Within r2SCAN+rVV10, C8H6F3IO6S (P-1, #2) is found to have a nearest neighbours (O–I) of 1.96 Å.
Within r2SCAN+rVV10, RbAgSrI4 (P21/m) is found to have a nearest neighbours (Ag–I) of 2.77 Å, a nearest neighbours (Sr–I) of 3.25 Å and a nearest neighbours (Rb–I) of 3.51 Å.
Within r2SCAN, the Ni-Pd-Al compound NiPd12Al3 (P4/mmm, #123) is found to have a nearest neighbours (Ni–Pd) of 2.71 Å, a nearest neighbours (Pd–Pd) of 2.71 Å and a nearest neighbours (Pd–Al) of 2.72 Å.
the potassium yttrium niobium bromide KYNb6Br18 (R3, #146) was studied in r2SCAN+rVV10, where its nearest neighbours (Nb–Br) equals 2.59 Å, its nearest neighbours (Y–Br) equals 2.78 Å and its nearest neighbours (K–Br) equals 3.59 Å.